Cd4BeSe5 (space group I-4), cadmium monovacancy (VCd) by r²SCAN+rVV10 with HSE06 band edges (remark: further charges may be stable) => number of singly occupied orbitals in the +2 charge state 0.00, number of singly occupied orbitals in the 0 charge state 0.00, number of singly occupied orbitals in the -1 charge state 1, number of singly occupied orbitals in the -2 charge state 0.00
P2O5 (phosphorus pentoxide) (space group Fdd2), (110) slab, top layer O, then O and P, from the bulk band edges by HSE06 => ionization potential 11.8 eV
pseudowollastonite-type BaGeO3 (space group C2/c), interstitial O, in the growth that favours it most by r²SCAN with HSE06 band edges => formation energy at the VBM for charge state +1 0.96 eV, formation energy at the VBM for charge state 0 2.25 eV, formation energy at the VBM for charge state -1 5.60 eV, formation energy at the VBM for charge state -2 7.66 eV
monoclinic calcium ferrate(IV), (001) slab, top layer a half layer of O, then CaO and, on the other side, top layer a half layer of O, then Fe by r²SCAN => mean surface excess energy per unit area 1.42 J/m^2, half the trace of the mean surface stress tensor (tensile positive) 0.4 N/m
α-MgH2 (space group P42/mnm), (101) surface, ending in H over Mg by r²SCAN => filled surface-state position with respect to the VB maximum 0.65 eV, empty surface state depth below EC 0.13 eV, half the trace of the surface stress tensor (tensile positive) 0.6 N/m
diamond-cubic germanium, interstitial cobalt diffusion, +1 charge state, unpaired electrons: 2 by r²SCAN (remark: The search reached its limit of time before it had tried every likely hop, so a lower path is likelier than usual) => 3D migration barrier 0.35 eV
SrSnS3 (space group Pnma), (101) slab, top layer S, then Sr, from the bulk band edges by HSE06 => ionization potential 6.2 eV
4H-silicon carbide (space group P6_3mc), vanadium-for-silicon substitution, site 2a: 0 0 0 by HSE06 => (+1/0) level relative to the valence band maximum 1.07 eV, donor ionization energy (+1/0) 2.07 eV, acceptor ionization energy (0/−1) 1.93 eV, (0/−1) level's depth below the conduction band minimum 1.21 eV [measured: SiC (4H, P63mc): defect level above the valence band = 1.4 eV (for V, donor), defect level below the conduction band = 1.73 eV (single crystal, for V, donor, V4+/V5+, optical threshold peak, n-type sample, optical admittance spectroscopy), defect level below the conduction band = 0.8 eV (single crystal, for V, acceptor, isolated V on Si site, Hall effect), defect level below the conduction band = 0.97 eV (for V, acceptor, V4+/V3+, approximate, radiotracer DLTS)]
A15 trichromium silicide, (110) slab, top layer Cr, then Cr and Si by r²SCAN => work function Φ 4.8 eV [measured: Cr3Si (phase not stated): work function = 3.23 eV (1400 K, thermionic emission)]
C (carbon) (space group Fd-3m), arsenic on a lattice site (AsC) by r²SCAN => (+1/0) level relative to the valence band maximum 4.33 eV
HfZrO4 (HZO) (space group P-4m2), (102) slab, top layer a half layer of O, then a half layer of O and Zr, from the bulk band edges by r²SCAN => ionization potential 8.3 eV
Li8PbO6 (octalithium plumbate) (space group R-3), fluorine-for-oxygen substitution (FO) by r²SCAN with HSE06 band edges => number of singly occupied orbitals in the +1 charge state 0.00, number of singly occupied orbitals in the 0 charge state 1, number of singly occupied orbitals in the -1 charge state 0.00
A-lanthanum oxide, hafnium–vacancy defect pair (HfLa–VLa) by HSE06 (remark: Hf_La–v_La(-4) may not be converged) => binding energy (n-type limit, EF = Ec, energy cost of separating the pair) 0.18 eV
tetragonal barium magnesium disilicate, potassium-for-barium substitution (KBa) by r²SCAN with HSE06 band edges (remark: further charges may be stable) => ZPL (e⁻ capture at q = 0) 4.71 eV, structural relaxation energy after a defect of charge 0 captures an electron 1.21 eV, average phonon energy ⟨ħω⟩ for electron trapping at a defect of charge 0 73 meV, Huang–Rhys factor (lower bound) for electron capture in the 0 charge state 16.7, classical barrier height Eb for radiationless electron capture at defect charge 0 2.53 eV, luminescence peak if a centre of charge 0 captures an electron radiatively 3.50 eV
PdF4 (palladium tetrafluoride) (space group Fdd2), electron trapped by its own lattice distortion by r²SCAN => trapping energy E_trap 0.21 eV, Ec − Et 0.54 eV, structural distortion energy ΔE_dist 0.33 eV, hopping energy barrier E_hop 0.06 eV
C20H44Li2N4 (space group P-1), nitrogen monovacancy (VN), 2i Wyckoff site with reduced coordinates (0.11, 0.59, 0.21) by r²SCAN+rVV10 with HSE06 band edges (remark: further charges may be stable) => ZPL energy for hole capture by the -1 charge state 2.63 eV, lattice reorganization energy λ (h⁺ capture, initial q = -1) 1.15 eV, Eem (radiative h⁺ capture, initial charge -1) 1.48 eV, PL band width W(300 K) for hole capture by the -1 state 0.69 eV
NiRh3Ga2 (space group P-3m1), (0001) slab, top layer Rh, then Ga and, on the other side, top layer Ga, then Rh by r²SCAN => mean surface excess energy per unit area 2.06 J/m^2, half the trace of the mean surface stress tensor (tensile positive) 2.1 N/m
Zn4Se3S (space group P-43m), (110) slab, top layer Zn2Se2, then Zn2SeS, from the bulk band edges by r²SCAN => electron affinity 4.0 eV
Sc3Rh5B2 (space group P4/mbm), rhodium–scandium anti-site defect pair, charge: 0 by r²SCAN => total energy change on exchanging the positions of two nearby atoms 3.26 eV
AuSeO3 (space group P-1), fluorine-for-oxygen substitution (FO), Wyckoff 2i, x = 0.39, y = 0.06, z = 0.82, at equilibrium with the decomposition phases by r²SCAN+rVV10 with HSE06 band edges => E_form (EF at midgap) 1.16 eV
BiMgVO5 (space group P2_1/c), lead-for-bismuth substitution (Pb_{Bi}) by HSE06 (remark: further charges may be stable) => (+1/−1) level relative to the valence band maximum 1.22 eV, (+1/−1) level's depth below the conduction band minimum 3.18 eV
MgPdPt2O6 (space group Cmmm), hydrogen interstitial defect (H_{i}) by r²SCAN with HSE06 band edges (remark: further charges may be stable) => number of singly occupied orbitals in the +1 charge state 0.00, number of singly occupied orbitals in the 0 charge state 1
Ti5C4N (space group R-3m), (10-11) surface, ending in half a plane of Ti over N by r²SCAN => work function Φ 3.3 eV
hexagonal BaAl2O4 (space group P63), N on O's site, site 6c at 0.18 0.68 0.74, in the growth that favours it most by r²SCAN with HSE06 band edges (remark: further charges may be stable) => E_form (EF at midgap) 2.12 eV